Calculated properties

## Cu-Sn compound Cu3Sn2 in C2/m
r2SCAN meta-GGA results
electronic density of states near the Fermi level (within about 0.2 eV): 0.297 states/eV per atom
free-carrier plasma energy averaged over all directions: 7.715 eV
direction-averaged ρλ: 9.886 10⁻¹⁶ Ω m²

## Ta4NbCN4 in P3m1
MACE-MPA-0 (machine-learned potential) results
bulk modulus B0: 357 GPa

## Hf-Zr-Ga compound HfZrGa in P6_3/mmc
DFT (PBEsol) results
intrinsic resistivity at 300 K: 49 micro-ohm cm

## Cd5MgSSe5 in R3
r2SCAN meta-GGA results
wavenumber of the lowest-lying optical phonon at the Brillouin zone centre (negative if imaginary): 36.83 cm-1

## cadmium mercury zinc sulfide CdHgZn2S4 in Cm, -0.75% uniaxial strain along [010]
r2SCAN meta-GGA results
wavenumber of the lowest-lying optical phonon at the Brillouin zone centre (negative if imaginary): 25.61 cm-1
⟨ε∞⟩: 6.104
orientationally averaged refractive index in the long-wavelength limit: 2.471

## RbK3In4Pb2Sn2 in I4mm
r2SCAN meta-GGA results
remark: doubtful
electronic density of states near the Fermi level (within about 0.4 eV): 0.228 states/eV per atom

## Ba3Pt3Al2ZnIn3 in Cm
PET-OMat-S (machine-learned potential) results
transverse elastic wave velocity in the polycrystal: 1.608 km s⁻¹
Debye temperature from elastic wave velocities: 178.1 K

## Ca2GeO4 in Fddd
PET-OMat-S (machine-learned potential) results
remark: without LO-TO splitting
maximum zone-center phonon frequency (no LO-TO splitting): 713 cm-1

## In4N2PAs in I-4, +1.5% biaxial strain in the (001) plane
DFT (PBEsol) results
strain energy per atom: 2.599 meV/atom
direction-averaged in-plane stress σip (positive for tension): 1.342 GPa

## tungsten niobium carbide WNb5C6 in P-6m2
HSE06 hybrid DFT results
volume: 11 Å³/atom

## LaScP in I4/mmm
PET-OMAD-S (machine-learned potential) results
shear modulus (VRH average): 40.32 GPa
Young's modulus E in the Hill approximation: 102.3 GPa
elastic constant C11: 168.5 GPa
elastic constant C12: -4.32 GPa
elastic constant C13: 51.98 GPa
elastic constant C33: 129.3 GPa

## SiAsH in P3m1
r2SCAN+D3(BJ) results
formation energy: 0.0 eV/atom

## Hf-Ru compound Hf2Ru in P-3m1
r2SCAN+rVV10 results
formation energy: -0.3 eV/atom

## scandium copper selenide ScCuSe2 in R-3m
HSE06 hybrid DFT results
wavenumber of the lowest-lying optical phonon at the Brillouin zone centre (negative if imaginary): 64.73 cm-1

## Mg-Y-Ir compound MgY2Ir2 in Immm, at 1.5 GPa
PET-OMat-S (machine-learned potential) results
wavenumber of the lowest-lying optical phonon at the Brillouin zone centre (negative if imaginary): 91.43 cm-1

## hafnium tin platinum selenide HfSnPt2Se8 in P2/m
rMS-RPBEl results
remark: doubtful: it includes the strain energy of another functional's geometry
formation energy: -0.5 eV/atom